{"formula": "Tl6ReCl12", "sg": "R-3", "xc": "r2SCAN+rVV10", "mean net atomic charge of Tl from Bader analysis [e]": 0.80, "mean net atomic charge of Re from Bader analysis [e]": 1.91, "mean net atomic charge of Cl from Bader analysis [e]": -0.56}
{"formula": "Mg2SiS4", "sg": "I-42m", "xc": "r2SCAN shifted to the HSE06 gap", "long-wavelength index of refraction": 2.01, "high-frequency dielectric constant": 4.06, "real part of the complex refractive index at 589 nm": 2.07, "long-wavelength refractive-index anisotropy": 0.031, "Δn(589 nm)": 0.031, "Abbe number": 26}
{"formula": "Zr3Ni2Zn3", "sg": "P-62m", "xc": "r2SCAN", "unscreened intraband plasma energy [eV]": 3.88, "lowest principal unscreened plasma frequency [eV]": 3.04, "lowest plasmon energy ħω_pl [eV]": 14.95, "plasmonic figure of merit −ε′/ε″ at 633 nm": 0.08, "solar absorptance αs (opaque) [%]": 40, "T_lum (film thickness 10 nm) [%]": 21}
{"formula": "Sc3MgFe2", "sg": "P4/mmm", "xc": "r2SCAN", "slope of ln(magnetic moment) vs. ln(volume)": 0.68, "bulk modulus (K) [GPa]": 63.5}